Relaxed structures from a DFT study of Ti(N(CH3)2)2Cl2 adsorbed on Al-terminated Al3Ti(110) precovered with 5.0 C2H5 per nm²

They can include metastable forms and reference structures, such as a clean host or a free molecule. Learned potentials proposed many of the starting structures, and made any amorphous part.

A slab (Al66C18Cl2H47N2Ti19), relaxed in rev-vdW-DF2 with the first 48 atoms held:
154
Lattice="10.842 0 0 -2.7105 12.9145 0 0 0 30" pbc="T T F"
Al 1.355 2.152 6
Al 4.066 2.152 6
Al 6.776 2.152 6
Al 9.487 2.152 6
Al -1.355 6.457 6
Al 1.355 6.457 6
Al 4.066 6.457 6
Al 6.776 6.457 6
Al -1.355 10.762 6
Al 1.355 10.762 6
Al 4.066 10.762 6
Al 6.776 10.762 6
Al 0 0 7.355
Ti 2.711 0 7.355
Al 5.421 0 7.355
Ti 8.132 0 7.355
Ti 0 4.305 7.355
Al 2.71 4.305 7.355
Ti 5.421 4.305 7.355
Al 8.132 4.305 7.355
Al 0 8.61 7.355
Ti 2.711 8.61 7.355
Al 5.421 8.61 7.355
Ti 8.131 8.61 7.355
Al 1.355 2.152 8.71
Al 4.066 2.152 8.71
Al 6.776 2.152 8.71
Al 9.487 2.152 8.71
Al -1.355 6.457 8.71
Al 1.355 6.457 8.71
Al 4.066 6.457 8.71
Al 6.776 6.457 8.71
Al -1.355 10.762 8.71
Al 1.355 10.762 8.71
Al 4.066 10.762 8.71
Al 6.776 10.762 8.71
Ti 0 0 10.066
Al 2.711 0 10.066
Ti 5.421 0 10.066
Al 8.132 0 10.066
Al 0 4.305 10.066
Ti 2.71 4.305 10.066
Al 5.421 4.305 10.066
Ti 8.132 4.305 10.066
Ti 0 8.61 10.066
Al 2.711 8.61 10.066
Ti 5.421 8.61 10.066
Al 8.131 8.61 10.066
Al 1.364 2.152 11.326
Al 6.78 2.153 11.325
Al 1.377 6.456 11.33
Al 6.796 6.457 11.325
Al -1.37 10.76 11.283
Al 4.077 2.144 11.49
Al 9.494 2.157 11.473
Al -1.335 6.449 11.474
Al 4.096 6.473 11.493
Al 1.317 10.743 11.458
Al 4.041 10.78 11.45
Al 6.771 10.772 11.464
Ti 2.668 -0.001 12.736
Ti 8.105 0.022 12.73
Ti 0.059 4.298 12.743
Ti 5.479 4.305 12.736
Ti 2.697 8.609 12.748
Ti 8.133 8.603 12.732
Al 10.798 0.043 12.933
Al -0.014 8.562 12.929
Al 2.781 4.316 12.976
Al 8.196 4.3 12.985
Al 5.407 8.689 13.048
Al 2.663 12.865 12.994
Al -1.382 10.756 13.845
Al 6.778 2.138 13.917
Al 1.376 2.159 13.923
Al 1.383 6.475 13.931
Al 6.79 6.483 13.915
Al 9.495 2.142 14.349
Al -1.332 6.411 14.334
Al 4.088 6.444 14.348
Al 1.296 10.692 14.253
Al 4.044 10.772 14.279
Al 6.795 10.846 14.264
Al 4.079 2.187 14.353
H -0.174 9.61 16.067
C 0.662 10.33 16.159
C 7.35 10.944 16.217
C 3.885 11.338 16.237
H 8.531 9.096 16.286
H 8.2 11.65 16.28
H 2.907 11.839 16.321
C 9.531 2.023 16.371
C 4.046 2.332 16.373
C -1.309 6.246 16.357
C 4.103 6.384 16.374
H 4.632 12.138 16.381
H -0.469 12.192 16.45
H 9.06 1.06 16.637
H 3.475 3.257 16.579
H 7.807 4.917 16.593
H -0.545 5.487 16.6
H 0.753 1.35 16.685
H 8.853 2.811 16.746
H 6.023 3.219 16.707
H 4.702 5.503 16.666
H 4.677 7.27 16.703
H 1.465 9.772 16.664
H 3.435 1.501 16.759
H 0.543 3.112 16.812
H 2.153 5.457 16.762
H 7.422 6.635 16.814
H -0.935 7.204 16.762
H 2.123 7.232 16.797
C 7.729 9.604 16.849
H 6.543 11.429 16.789
H 5.987 1.454 16.905
H 6.877 8.905 16.864
C 0.064 2.142 17.033
C 8.194 5.868 16.996
C 0.235 11.537 16.993
C 5.407 2.378 17.073
C 2.734 6.349 17.058
H 3.382 9.387 17.121
C 4.031 10.257 17.31
H 1.099 12.164 17.265
H 5.06 9.875 17.364
H 8.075 9.736 17.888
H -0.259 11.234 17.932
H 0.004 2.043 18.131
H 8.272 5.745 18.091
H 5.312 2.505 18.166
H 2.815 6.325 18.159
H 3.779 10.644 18.314
H 0.148 8.49 18.608
H 3.951 0.532 19.257
H 2.188 0.818 19.354
H 8.663 8.012 19.379
H 1.104 9.718 19.483
C 0.342 8.936 19.603
Cl 7.784 12.06 19.775
C 3.085 0.588 19.944
H 0.753 8.137 20.25
N -0.875 9.486 20.164
C 8.916 8.493 20.342
H 3.27 1.422 20.647
H 7.996 8.956 20.736
N 0.211 12.252 20.662
H 2.255 11.714 20.767
Ti -1.304 11.176 20.872
H -1.613 7.708 21.057
C 1.384 11.861 21.433
H 1.203 10.92 21.974
H 1.643 12.634 22.178
Cl -1.718 10.873 23.06

A slab (Al66C18Cl2H47N2Ti19), relaxed in rev-vdW-DF2 with the first 48 atoms held:
154
Lattice="10.842 0 0 -2.7105 12.9145 0 0 0 30" pbc="T T F"
Al 1.355 2.152 6
Al 4.066 2.152 6
Al 6.776 2.152 6
Al 9.487 2.152 6
Al -1.355 6.457 6
Al 1.355 6.457 6
Al 4.066 6.457 6
Al 6.776 6.457 6
Al -1.355 10.762 6
Al 1.355 10.762 6
Al 4.066 10.762 6
Al 6.776 10.762 6
Al 0 0 7.355
Ti 2.711 0 7.355
Al 5.421 0 7.355
Ti 8.132 0 7.355
Ti 0 4.305 7.355
Al 2.71 4.305 7.355
Ti 5.421 4.305 7.355
Al 8.132 4.305 7.355
Al 0 8.61 7.355
Ti 2.711 8.61 7.355
Al 5.421 8.61 7.355
Ti 8.131 8.61 7.355
Al 1.355 2.152 8.71
Al 4.066 2.152 8.71
Al 6.776 2.152 8.71
Al 9.487 2.152 8.71
Al -1.355 6.457 8.71
Al 1.355 6.457 8.71
Al 4.066 6.457 8.71
Al 6.776 6.457 8.71
Al -1.355 10.762 8.71
Al 1.355 10.762 8.71
Al 4.066 10.762 8.71
Al 6.776 10.762 8.71
Ti 0 0 10.066
Al 2.711 0 10.066
Ti 5.421 0 10.066
Al 8.132 0 10.066
Al 0 4.305 10.066
Ti 2.71 4.305 10.066
Al 5.421 4.305 10.066
Ti 8.132 4.305 10.066
Ti 0 8.61 10.066
Al 2.711 8.61 10.066
Ti 5.421 8.61 10.066
Al 8.131 8.61 10.066
Al 1.37 2.155 11.326
Al 6.788 2.15 11.322
Al 1.372 6.457 11.33
Al 6.793 6.451 11.325
Al 6.776 10.771 11.338
Al -1.394 10.77 11.386
Al 4.085 2.141 11.491
Al 9.502 2.156 11.461
Al -1.336 6.453 11.473
Al 4.085 6.46 11.49
Al 1.324 10.749 11.454
Al 4.055 10.77 11.47
Ti 8.129 0.019 12.72
Ti 0.059 4.299 12.739
Ti 5.48 4.293 12.729
Ti 8.105 8.559 12.716
Ti -0.033 12.913 12.745
Ti 2.692 8.611 12.762
Al 10.819 0.065 12.883
Al 2.779 4.316 12.967
Al 8.197 4.287 12.968
Al -0.041 8.62 12.988
Al 5.391 8.612 13.045
Al 2.681 12.844 13.015
Al 1.386 2.149 13.924
Al 6.785 2.127 13.914
Al 6.776 6.436 13.919
Al 1.371 6.483 13.923
Al -1.428 10.806 14.046
Al 6.797 10.809 13.954
Al 9.508 2.143 14.332
Al 9.498 6.39 14.336
Al 1.3 10.734 14.286
Al 4.097 10.751 14.304
Al 4.083 2.187 14.351
Al 4.077 6.429 14.359
C 8.142 10.801 15.793
H 7.16 11.305 15.981
H 7.51 8.734 16.107
C 9.537 6.094 16.346
H 0.192 9.682 16.343
C 1 10.433 16.275
C 4.313 11.19 16.286
H -2.04 11.561 16.256
C 9.545 2.028 16.356
C 4.048 2.36 16.37
C 4.097 6.302 16.382
H 5.112 11.948 16.369
H 7.704 4.913 16.543
H -0.608 5.251 16.497
H 9.08 1.063 16.63
H 3.526 3.316 16.561
H 4.625 5.364 16.631
H -1.657 9.04 16.564
C 8.178 9.48 16.565
H 3.391 11.717 16.583
H -0.115 12.302 16.592
H 0.761 1.365 16.719
H 8.855 2.81 16.721
H 6.059 3.157 16.716
H 4.746 7.122 16.737
H 1.889 9.933 16.691
H 3.393 1.569 16.766
H 0.554 3.128 16.787
H 2.082 5.523 16.763
H -0.822 6.971 16.816
H 5.948 1.396 16.904
H 7.487 6.627 16.938
H 2.197 7.291 16.855
H 5.498 9.464 16.943
C 0.068 2.168 17.033
C 8.194 5.783 17.012
C 5.406 2.343 17.076
C 2.737 6.354 17.081
C 0.653 11.681 17.086
H 3.766 9.282 17.217
C 4.588 10.014 17.227
H 1.531 12.333 17.213
H 7.873 9.629 17.611
H -0.008 2.108 18.133
H 8.302 5.547 18.087
H 0.275 11.435 18.094
H 5.314 2.468 18.17
H 2.825 6.287 18.181
H 4.726 10.347 18.271
H 0.39 8.593 18.73
H 8.847 7.947 19.103
H 1.894 0.901 19.205
Cl 7.587 11.952 19.238
H 3.664 0.746 19.389
C 0.367 9.075 19.726
H 1.085 9.906 19.717
C 2.701 0.744 19.932
N -0.967 9.55 20.037
C 8.885 8.48 20.07
H 7.877 8.879 20.274
H 0.703 8.324 20.466
H 2.709 1.595 20.639
Ti -1.632 11.211 20.618
N -0.195 12.405 20.641
H 9.121 7.748 20.865
H 1.838 12.028 21.095
C 0.859 12.111 21.603
H 0.662 11.162 22.125
H 0.929 12.906 22.367
Cl 8.46 10.891 22.713

A slab (Al66C18Cl2H47N2Ti19), relaxed in rev-vdW-DF2 with the first 48 atoms held:
154
Lattice="10.842 0 0 -2.7105 12.9145 0 0 0 30" pbc="T T F"
Al 1.355 2.152 6
Al 4.066 2.152 6
Al 6.776 2.152 6
Al 9.487 2.152 6
Al -1.355 6.457 6
Al 1.355 6.457 6
Al 4.066 6.457 6
Al 6.776 6.457 6
Al -1.355 10.762 6
Al 1.355 10.762 6
Al 4.066 10.762 6
Al 6.776 10.762 6
Al 0 0 7.355
Ti 2.711 0 7.355
Al 5.421 0 7.355
Ti 8.132 0 7.355
Ti 0 4.305 7.355
Al 2.71 4.305 7.355
Ti 5.421 4.305 7.355
Al 8.132 4.305 7.355
Al 0 8.61 7.355
Ti 2.711 8.61 7.355
Al 5.421 8.61 7.355
Ti 8.131 8.61 7.355
Al 1.355 2.152 8.71
Al 4.066 2.152 8.71
Al 6.776 2.152 8.71
Al 9.487 2.152 8.71
Al -1.355 6.457 8.71
Al 1.355 6.457 8.71
Al 4.066 6.457 8.71
Al 6.776 6.457 8.71
Al -1.355 10.762 8.71
Al 1.355 10.762 8.71
Al 4.066 10.762 8.71
Al 6.776 10.762 8.71
Ti 0 0 10.066
Al 2.711 0 10.066
Ti 5.421 0 10.066
Al 8.132 0 10.066
Al 0 4.305 10.066
Ti 2.71 4.305 10.066
Al 5.421 4.305 10.066
Ti 8.132 4.305 10.066
Ti 0 8.61 10.066
Al 2.711 8.61 10.066
Ti 5.421 8.61 10.066
Al 8.131 8.61 10.066
Al 9.503 2.153 11.276
Al 1.335 6.458 11.281
Al 1.36 10.764 11.322
Al 6.778 10.758 11.326
Al 4.082 2.148 11.374
Al 6.747 6.466 11.448
Al 1.357 2.148 11.488
Al 6.814 2.167 11.489
Al 4.022 6.442 11.458
Al 9.478 6.47 11.46
Al -1.351 10.761 11.473
Al 4.075 10.755 11.479
Ti -0.008 4.331 12.724
Ti 2.665 8.634 12.721
Ti 8.1 8.616 12.73
Ti 5.473 12.898 12.722
Ti 5.399 4.289 12.761
Ti 0.043 12.911 12.757
Al -0.042 8.655 12.913
Al 5.48 0.026 12.973
Al 2.694 4.257 12.979
Al 8.114 4.402 13.027
Al 5.376 8.554 13.003
Al -2.655 12.893 12.981
Al 9.497 2.183 13.824
Al 1.331 6.451 13.841
Al 6.783 10.741 13.918
Al 1.371 10.784 13.917
Al 4.071 2.157 14.037
Al 3.995 6.448 14.239
Al 1.364 2.08 14.315
Al 6.778 2.162 14.298
Al 6.74 6.429 14.288
Al -1.335 6.585 14.304
Al -1.341 10.758 14.337
Al 4.081 10.802 14.342
H 10.573 0.177 16.243
H 8.351 1.375 16.243
C 7.357 1.857 16.226
C 0.668 2.16 16.24
C 3.343 6.432 16.183
C -0.746 6.841 16.247
H 0.062 7.596 16.2
H -0.238 2.789 16.286
H 2.643 4.366 16.265
C 6.702 6.521 16.324
H 2.35 6.911 16.275
C -1.254 10.404 16.33
H -1.576 9.359 16.437
C 4.025 10.802 16.37
H 0.513 5.06 16.461
H 5.632 8.418 16.506
H 6.651 1.1 16.61
H 7.383 8.584 16.57
H 0.874 9.948 16.589
H 3.197 11.483 16.641
H 8.023 3.882 16.674
H 5.889 5.871 16.676
H 7.63 6.058 16.691
H 4.026 7.105 16.728
H 3.7 9.791 16.675
H 1.435 2.706 16.814
H 4.31 4.565 16.797
C 3.318 5.043 16.812
H 9.275 7.332 16.793
H 6.185 10.634 16.752
H -2.036 11.015 16.809
C 0.407 0.791 16.863
C 6.549 7.933 16.876
H 0.457 11.64 16.934
H 5.542 12.272 16.934
H 1.345 0.231 16.98
C -0.267 5.608 17.012
C 0.093 10.602 17.022
C 7.362 3.109 17.094
C 5.31 11.21 17.097
Cl 3.987 1.504 17.176
H 6.36 3.556 17.168
H 9.756 4.895 17.19
H -0.065 0.869 17.861
H 2.982 5.071 17.863
H 0.154 5.873 17.999
H 6.506 7.949 17.981
H 7.71 2.908 18.124
H 0.045 10.351 18.099
H 5.249 11.046 18.189
H 3.061 11.587 18.972
H 2.099 3.345 19.247
H 1.365 12.042 19.241
Ti 4.293 1.818 19.417
H 0.76 2.198 19.476
C 2.371 12.06 19.691
H 7.576 0.23 19.802
C 1.672 2.608 19.946
N 5.492 0.511 19.993
Cl 5.063 3.845 19.974
N 2.629 1.549 20.241
C 6.837 0.627 20.524
H 1.236 0.004 20.612
H 2.342 11.446 20.611
H 7.076 1.678 20.73
H 1.386 3.148 20.868
C 2.097 0.508 21.093
H 0.153 12.669 21.313
H 6.936 0.051 21.462
H 1.744 0.93 22.053

A slab (Al66C18Cl2H47N2Ti19), relaxed in rev-vdW-DF2 with the first 48 atoms held:
154
Lattice="10.842 0 0 -2.7105 12.9145 0 0 0 30" pbc="T T F"
Al 1.355 2.152 6
Al 4.066 2.152 6
Al 6.776 2.152 6
Al 9.487 2.152 6
Al -1.355 6.457 6
Al 1.355 6.457 6
Al 4.066 6.457 6
Al 6.776 6.457 6
Al -1.355 10.762 6
Al 1.355 10.762 6
Al 4.066 10.762 6
Al 6.776 10.762 6
Al 0 0 7.355
Ti 2.711 0 7.355
Al 5.421 0 7.355
Ti 8.132 0 7.355
Ti 0 4.305 7.355
Al 2.71 4.305 7.355
Ti 5.421 4.305 7.355
Al 8.132 4.305 7.355
Al 0 8.61 7.355
Ti 2.711 8.61 7.355
Al 5.421 8.61 7.355
Ti 8.131 8.61 7.355
Al 1.355 2.152 8.71
Al 4.066 2.152 8.71
Al 6.776 2.152 8.71
Al 9.487 2.152 8.71
Al -1.355 6.457 8.71
Al 1.355 6.457 8.71
Al 4.066 6.457 8.71
Al 6.776 6.457 8.71
Al -1.355 10.762 8.71
Al 1.355 10.762 8.71
Al 4.066 10.762 8.71
Al 6.776 10.762 8.71
Ti 0 0 10.066
Al 2.711 0 10.066
Ti 5.421 0 10.066
Al 8.132 0 10.066
Al 0 4.305 10.066
Ti 2.71 4.305 10.066
Al 5.421 4.305 10.066
Ti 8.132 4.305 10.066
Ti 0 8.61 10.066
Al 2.711 8.61 10.066
Ti 5.421 8.61 10.066
Al 8.131 8.61 10.066
Al 1.364 2.152 11.327
Al 6.781 2.152 11.324
Al 1.377 6.456 11.33
Al 6.796 6.457 11.325
Al -1.37 10.76 11.282
Al 4.078 2.144 11.489
Al 9.494 2.157 11.473
Al -1.336 6.449 11.474
Al 4.096 6.473 11.492
Al 1.317 10.744 11.456
Al 4.041 10.78 11.45
Al 6.772 10.771 11.464
Ti 2.668 0.001 12.735
Ti 8.105 0.021 12.73
Ti 0.059 4.298 12.743
Ti 5.48 4.305 12.736
Ti 2.696 8.61 12.748
Ti 8.133 8.601 12.731
Al 10.798 0.044 12.935
Al -0.014 8.561 12.929
Al 2.782 4.316 12.974
Al 8.197 4.3 12.986
Al 5.407 8.688 13.047
Al 2.663 12.866 12.993
Al -1.384 10.756 13.844
Al 6.779 2.137 13.916
Al 1.376 2.16 13.924
Al 1.386 6.474 13.93
Al 6.793 6.483 13.915
Al 1.294 10.694 14.248
Al 9.497 2.143 14.35
Al -1.33 6.412 14.335
Al 4.09 6.443 14.347
Al 4.04 10.77 14.278
Al 6.793 10.845 14.263
Al 4.079 2.186 14.352
H -0.207 9.626 16.054
C 0.635 10.339 16.148
C 7.34 10.908 16.22
C 3.874 11.341 16.235
H 8.488 9.04 16.269
H 8.203 11.595 16.302
H 2.9 11.853 16.312
C 9.533 2.003 16.37
C 4.053 2.328 16.372
C -1.3 6.243 16.357
C 4.106 6.379 16.373
H 4.627 12.134 16.384
H -0.464 12.221 16.429
H 9.071 1.031 16.622
H 3.461 3.238 16.587
H 7.837 4.887 16.586
H -0.524 5.494 16.596
H 0.76 1.345 16.686
H 6.008 3.261 16.701
H 4.713 5.503 16.662
H 4.67 7.27 16.704
H 1.43 9.77 16.657
H 3.464 1.481 16.76
H 8.846 2.778 16.754
H 0.532 3.103 16.833
H 2.166 5.431 16.758
H 7.425 6.597 16.819
H -0.94 7.204 16.767
H 2.117 7.205 16.796
H 6.821 8.864 16.814
C 7.685 9.549 16.829
H 6.538 11.399 16.793
H 6.017 1.494 16.889
C 0.062 2.126 17.04
C 8.21 5.841 16.995
C 0.217 11.55 16.982
C 5.416 2.403 17.065
C 2.737 6.328 17.056
H 3.35 9.393 17.11
C 4.002 10.258 17.309
H 1.089 12.158 17.271
H 5.027 9.871 17.376
H 8.016 9.651 17.876
H -0.3 11.252 17.91
H -0.003 2.014 18.137
H 8.29 5.711 18.089
H 5.325 2.521 18.16
H 2.818 6.305 18.157
H 3.74 10.646 18.311
H 0.379 8.557 18.63
H 3.887 0.642 19.233
H 2.11 0.83 19.291
H 8.906 7.975 19.328
H 1.235 9.867 19.489
C 0.525 9.039 19.616
Cl 7.781 11.971 19.738
C 3.007 0.666 19.903
N -0.736 9.521 20.142
H 0.976 8.284 20.29
C -1.731 8.467 20.297
H 3.129 1.526 20.588
N 0.189 12.339 20.648
H 8.16 8.875 20.674
Ti -1.268 11.183 20.846
H 2.259 11.921 20.8
H -1.386 7.7 21.015
C 1.367 12.029 21.446
H 1.23 11.088 22
H 1.568 12.827 22.183
Cl -1.687 10.845 23.028

A slab (Al66C18Cl2H47N2Ti19), relaxed in rev-vdW-DF2 with the first 48 atoms held:
154
Lattice="10.842 0 0 -2.7105 12.9145 0 0 0 30" pbc="T T F"
Al 1.355 2.152 6
Al 4.066 2.152 6
Al 6.776 2.152 6
Al 9.487 2.152 6
Al -1.355 6.457 6
Al 1.355 6.457 6
Al 4.066 6.457 6
Al 6.776 6.457 6
Al -1.355 10.762 6
Al 1.355 10.762 6
Al 4.066 10.762 6
Al 6.776 10.762 6
Al 0 0 7.355
Ti 2.711 0 7.355
Al 5.421 0 7.355
Ti 8.132 0 7.355
Ti 0 4.305 7.355
Al 2.71 4.305 7.355
Ti 5.421 4.305 7.355
Al 8.132 4.305 7.355
Al 0 8.61 7.355
Ti 2.711 8.61 7.355
Al 5.421 8.61 7.355
Ti 8.131 8.61 7.355
Al 1.355 2.152 8.71
Al 4.066 2.152 8.71
Al 6.776 2.152 8.71
Al 9.487 2.152 8.71
Al -1.355 6.457 8.71
Al 1.355 6.457 8.71
Al 4.066 6.457 8.71
Al 6.776 6.457 8.71
Al -1.355 10.762 8.71
Al 1.355 10.762 8.71
Al 4.066 10.762 8.71
Al 6.776 10.762 8.71
Ti 0 0 10.066
Al 2.711 0 10.066
Ti 5.421 0 10.066
Al 8.132 0 10.066
Al 0 4.305 10.066
Ti 2.71 4.305 10.066
Al 5.421 4.305 10.066
Ti 8.132 4.305 10.066
Ti 0 8.61 10.066
Al 2.711 8.61 10.066
Ti 5.421 8.61 10.066
Al 8.131 8.61 10.066
Al 1.363 2.152 11.327
Al 6.779 2.154 11.324
Al 1.379 6.457 11.333
Al 6.797 6.457 11.324
Al -1.369 10.761 11.285
Al 4.041 10.781 11.438
Al 4.076 2.145 11.489
Al 9.493 2.157 11.471
Al -1.334 6.451 11.477
Al 4.097 6.47 11.493
Al 1.319 10.746 11.465
Al 6.77 10.771 11.465
Ti 2.668 -0.001 12.739
Ti 8.105 0.027 12.727
Ti 0.06 4.3 12.743
Ti 5.481 4.304 12.736
Ti 2.698 8.608 12.748
Ti 8.135 8.605 12.733
Al 10.797 0.041 12.938
Al -0.012 8.566 12.935
Al 2.783 4.318 12.974
Al 8.197 4.302 12.983
Al 5.409 8.683 13.044
Al 2.661 12.881 12.98
Al -1.38 10.759 13.847
Al 6.78 2.143 13.916
Al 1.377 2.161 13.923
Al 1.387 6.477 13.937
Al 6.796 6.485 13.915
Al 4.044 10.782 14.208
Al 9.499 2.149 14.343
Al -1.328 6.41 14.336
Al 1.289 10.704 14.286
Al 6.801 10.835 14.278
Al 4.08 2.184 14.354
Al 4.09 6.448 14.35
H -0.158 9.598 16.093
C 0.682 10.31 16.2
C 7.33 10.937 16.245
C 3.873 11.286 16.169
H 8.575 9.132 16.276
H 8.145 11.683 16.304
H 2.899 11.785 16.306
C 9.506 1.993 16.362
C 4.067 2.274 16.377
C 9.51 6.237 16.358
C 4.135 6.293 16.37
H 4.628 12.066 16.365
H 9.036 1.018 16.584
H 3.506 3.195 16.622
H 7.79 4.897 16.573
H 4.733 5.394 16.601
H -0.572 5.476 16.606
H -0.466 12.145 16.579
H 0.726 1.324 16.701
H 3.454 1.435 16.743
H 8.813 2.763 16.748
H 6.043 3.147 16.747
H 2.179 5.358 16.717
H 4.717 7.153 16.747
H 1.484 9.729 16.683
H 6.014 1.373 16.839
H 7.385 6.614 16.768
H -0.965 7.191 16.776
H 3.414 9.238 16.81
H 6.493 11.373 16.814
H 0.5 3.078 16.871
H 2.17 7.125 16.888
H 6.942 8.879 16.89
C 7.769 9.606 16.86
C 8.161 5.856 16.973
C 0.024 2.1 17.056
C 5.434 2.284 17.067
C 2.775 6.219 17.07
C 4.028 10.1 17.117
C 0.262 11.487 17.084
H 5.066 9.743 17.158
H 1.122 12.12 17.357
H 8.131 9.719 17.897
H -0.205 11.148 18.026
H 8.214 5.754 18.071
H 3.738 10.361 18.15
H -0.054 1.979 18.151
H 5.346 2.343 18.167
H 2.879 6.109 18.164
H 7.932 0.099 18.48
H 7.399 11.963 19.07
H 1.516 9.619 19.352
H 3.771 12.578 19.423
C 4.85 12.771 19.494
H 2.748 8.34 19.555
Cl 5.797 8.229 19.848
N 5.544 11.622 20.037
H 7.719 0.754 20.125
C 2.17 9.108 20.085
C 6.989 11.793 20.084
H 7.478 10.896 20.499
N 3.059 10.059 20.731
H 7.267 12.652 20.724
H 1.521 8.611 20.829
H 1.721 11.7 20.795
Ti 4.928 10.044 20.856
C 2.363 11.103 21.471
H 3.079 11.786 21.954
H 1.725 10.669 22.262
Cl 5.541 10.188 23.013
